Computed values

hexagonal Hf3Zr3RhBi2 [#189]
functional: DFT (r2SCAN)
C11: 200 GPa
C12: 91.1 GPa
C13: 77.7 GPa
C33: 182 GPa
C44: 80.0 GPa

monoclinic K3Y2PuS6 [#12]
functional: r²SCAN+rVV10
mean Bader effective charge QB of K: 0.80 e
mean Bader effective charge QB of Y: 2.03 e
mean Bader effective charge QB of Pu: 1.83 e
mean Bader effective charge QB of S: -1.38 e

Rb2CdH4 [Pnma]
functional: r²SCAN shifted to the HSE06 gap
RI (long-wavelength limit): 1.72
ε∞: 2.96
n at 589 nm: 1.77
birefringence Δn at long wavelengths: 0.004
birefringence Δn at 589 nm: 0.005
Abbe number: 22

triclinic C13H12N4O2S2 [#2]
functional: r²SCAN+rVV10
average volume per atom: 9.9 Å³ per atom

cubic BaSiF6 [#225]
functional: DFT (r2SCAN)
computed bandgap: 7.77 eV

orthorhombic ScMgAg3 [#63]
functional: DFT (r2SCAN)
450 nm reflectance: 46 %
550 nm reflectance: 53 %
633 nm reflectance: 56 %
650 nm reflectance: 56 %

orthorhombic Tm3Ir3Ga8 [#71]
functional: DFT (r2SCAN)
avg. Bader vol. (Tm): 15.4 Å³
avg. Bader vol. (Ir): 21.3 Å³
avg. Bader vol. (Ga): 16.9 Å³

monoclinic AgCuP2O6 [#15]
functional: DFT (r2SCAN)
ΔHf: -1.69 eV/atom

rhombohedral Rb3Pu3SnTe8 [#166]
functional: r²SCAN+rVV10
ΔHf: -1.16 eV/atom

C12H8Cl2CoN4S2 [P-1]
functional: r²SCAN+rVV10
bandgap pressure coefficient αP: -84.1 meV/GPa
computed band gap volume deformation potential: 1.15 eV
computed hydrostatic deformation potential of the lowest direct gap (dE/d ln V): 1.03 eV
volume scaling exponent of the magnetic moment: 0.05
hydrostatic bulk modulus: 13.7 GPa

tetragonal La4Pd3Sb8 [#115]
functional: r²SCAN+rVV10
imaginary dielectric function ε2 (interband only) at 0.5 eV: 74
imaginary dielectric function ε2 (interband only) at 0.75 eV: 45
imaginary dielectric function ε2 (interband only) at 1 eV: 29
imaginary dielectric function ε2 (interband only) at 1.25 eV: 19
imaginary dielectric function ε2 (interband only) at 1.5 eV: 13
imaginary dielectric function ε2 (interband only) at 2 eV: 8.8

orthorhombic Sr3Ni2Ga3 [#63]
functional: DFT (r2SCAN)
real permittivity ε′ at 633 nm: -5.0
optical dielectric constant (imaginary part, 633 nm): 12

KSb3O5 [P21/c]
functional: DFT (r2SCAN)
shortest Sb–O distance: 1.95 Å
shortest K–O distance: 2.70 Å

Be2SnSiAs4 [I-4]
functional: DFT (r2SCAN)
hole eff. mass (ab plane): 0.28 m0
c-axis hole effective mass: 0.36 m0

trigonal Ni2InTe3 [#164]
functional: r²SCAN+rVV10
L* value: 81
a* value: -2
b* value: 7
C* (CIELAB color): 8

orthorhombic YSeBr [#59]
functional: r²SCAN+rVV10
electron effective mass m*: 1.00 m0